First-principles data

compound & symmetry & case & experimental value & functional & result \\
\hline
SiWO$_5$ & #107 & at 1.5 GPa & - & vdW-DF2 & V/N 15.3 Å³/atom \\
TiSi2-type RuAl$_2$ & - & - & - & PET-MAD-S 1.6 (machine-learned potential) & wavenumber of the lowest-lying optical phonon at the Brillouin zone centre (negative if imaginary) 126.7 1/cm \\
MoNbTi$_2$O$_8$ & #12 & at 2 GPa & - & optB88-vdW & near-Fermi-level density of states (DOS, window half-width ≈ 0.4 eV) 0.417 states/eV per atom; spin polarisation near the Fermi level 23.89 %; highest spin magnetic moment among all atomic sites 1.282 μ_B \\
Ga$_3$Al$_3$NAs$_5$ & #6 & - & - & PBEsol & V/N 20.3 Å³/atom \\
In$_2$Sb$_2$AlP$_5$ & #8 & - & - & PBEsol & near-Fermi-level density of states (DOS, window half-width ≈ 0.2 eV) 0.137 states/eV per atom \\
HfPtSi & #216 & - & - & rVV10 & bulk modulus 154 GPa \\
Hf$_2$Zr$_3$TiN$_6$ & #156 & -3.6% (0001) biaxial strain & - & PET-OMAD-S (machine-learned potential) & V/N 10.8 Å³/atom \\
YSi$_2$TaO$_8$ & #119 & - & - & PBE & elastic modulus C$_{13}$ 129.4 GPa; elastic modulus C$_{33}$ 460.4 GPa; elastic modulus C$_{44}$ 90.19 GPa; Poisson's ratio from the Hill-averaged bulk and shear moduli 0.295; longitudinal wave velocity of the polycrystalline aggregate 7.652 km s⁻¹; polycrystalline shear wave velocity 4.123 km s⁻¹ \\
BaSb$_2$ & #11 & ε_[010] = +1.5%, uniaxial & - & PET-MAD-S 1.6 (machine-learned potential) & V/N 36.4 Å³/atom \\
TiRuO$_4$ & #113 & ε_[001] = +1%, uniaxial & - & PBE & a-axis length 4.648 Å; c 5.937 Å; density ρ 5.513 g/cc; mean nearest-neighbor separation 1.945 Å; d$_{min}$(Ti–first shell) 1.942 Å; longest Ti–neighbour distance in the first coordination sphere 2.036 Å \\
omega-titanium & - & - & - & r²SCAN & wavenumber of the lowest-lying optical phonon at the Brillouin zone centre (negative if imaginary) 153.7 1/cm \\
Ge$_4$SSe$_2$Te & #6 & +2% (001) biaxial strain & - & HSE06@PBE & theoretical bandgap 1.27 eV \\
MnFe$_2$Pt$_4$Ni$_5$ & #47 & ε_[100] = +2%, uniaxial & - & r²SCAN & near-Fermi-level density of states (DOS, window half-width ≈ 0.4 eV) 0.569 states/eV per atom; spin polarisation near the Fermi level -38.12 %; highest spin magnetic moment among all atomic sites 3.813 μ_B \\
KPbVO$_4$ & #62 & - & - & PBE+U & ΔH$_f$ -2.20 eV atom⁻¹ \\
WMoTe$_4$ & - & two-dimensional (2D) nanosheet, biaxial in-plane strain ε = +2.4% & - & PBE & electron affinity 4.09 eV \\
In$_2$ScAl$_2$N$_5$ & #160 & - & - & PET-OMat-S (machine-learned potential) & V/N 13.6 Å³/atom \\
Ga$_2$Al$_4$As$_3$Sb$_3$ & #8 & shear strain of +2.25% between the [100] and [010] directions & - & PBEsol & mean nearest-neighbor separation 2.507 Å; d$_{min}$(Sb–first shell) 2.597 Å; longest Sb–neighbour distance in the first coordination sphere 2.666 Å \\
germanium selenide & - & two-dimensional (2D) nanosheet, biaxial in-plane strain ε = +3.2% & - & LDA & electron affinity 3.82 eV \\
ZnCdSb$_2$O$_7$ & #74 & - & - & r²SCAN & m$_e$* 0.23 m_e \\
Bi$_2$BrICl$_4$ & - & two-dimensional (2D) nanosheet, biaxial in-plane strain ε = +0.5% & - & GLLB-SC & theoretical lowest direct bandgap 5.138 eV \\
Hf$_3$TiC$_4$ & #47 & -1% (001) biaxial strain & - & PBEsol & near-Fermi-level density of states (DOS, window half-width ≈ 0.2 eV) 0.144 states/eV per atom; total energy per atom referenced to zero strain 4.281 meV/atom; mean in-plane stress (negative in compression) -5.836 GPa \\
2H-gallium phosphide & - & ε_[0001] = -1.6%, uniaxial & - & PBEsol & total energy per atom referenced to zero strain 3.023 meV/atom; uniaxial tensile stress (negative in compression) -2.913 GPa \\
Sc2InGaO6 & P-6m2 & at 6 GPa & - & PBEsol & a-axis length 3.372 Å; c 11.70 Å; density ρ 5.338 g/cc; mean nearest-neighbor separation 2.007 Å; d$_{min}$(O–first shell) 1.890 Å; longest O–neighbour distance in the first coordination sphere 2.159 Å \\
rutile tin dioxide & - & -1% (001) biaxial strain & unstrained SnO2 (P42/mnm): electron mass = 0.3 m_e (density-of-states) & GLLB-SC & m$_e$* 0.23 m_e \\